When TlGaPAs (Pmm2) (+1% uniaxial strain along [001]) is calculated with PET-MAD-S 1.6 (machine-learned potential), the average volume per atom is 25.2 Å3/atom.